Simulation summary

Within r²SCAN with HSE06 band edges, a largely disordered Ir3Lu/amorphous ZrO2 stack (remark: a learned potential made the glass; doubtful) is found to have a hole barrier height of 3.444 eV.